When TiO$_2$ in the rutile structure with Te occupying 3 of the Ti sites in 8 formula units (one special quasirandom structure, relaxed to zero stress, C2, a ≤ b in the ideal rutile setting) is calculated with LDA (remark: not checked against measurements), the lattice constant a is 4.760 Å, the lattice constant b is 4.760 Å, the lattice constant c is 3.083 Å, the volume per formula unit is 34.89 Å³ and the largest deviation of a cell angle from 90° is 2.5 degrees. We ran r2SCAN-D4/SMD//B3LYP-D4 on the aqueous cleavage of the Si-C bond of Si(OH)3-CH2SiH3 (a cluster model of SiC or SiCO) by OH⁻ with N(CH3)4⁺ (reactants plus 3 explicit H2O, preformed etchant complex conc. 1 M, associative mechanism) (remark: this method missed its lab check) and found that its Gibbs energy barrier at 25 °C (largest rise from the reactants or any minimum reached first) is 109.2 kJ/mol and its log10 of the Eyring rate per bond in s⁻¹ (25 °C, 1 mol/L of preassociated etchant) is -6.3. We ran rev-vdW-DF2 on the NO adlayer on the Si-terminated CoSi$_2$(111) surface (surface cell area 1.12 nm²) (remark: not checked against measurements; the surface itself rearranges; at best metastable in rev-vdW-DF2) and found that its mean adsorption energy per adsorbate (negative if bound) (8.1 per nm²) is -2.06 eV. We ran HSE06-D3(BJ)//r2SCAN+rVV10 on the reaction O-H* + Ru(EtCp)(dmpd) → O-Ru(EtCp)* + Hdmpd (first ligand exchange; dmpd = 2,4-dimethylpentadienyl) on hydroxylated monoclinic HfO$_2$($\bar{1}$11) surface with terminal and bridging OH densities of 2.3 and 2.3 nm⁻², respectively (1.31 nm² surface cell) (remark: r2SCAN+rVV10 missed its lab check on barriers; the saddle may be that of another motion) and found that its activation barrier (from the adsorbed state) is 1.34 eV, its transition-state energy (relative to the separated reactants) is 0.04 eV, its reverse barrier (from the adsorbed products) is 0.56 eV and its overall barrier (largest rise from any state to a later one, desorption included) is 2.43 eV.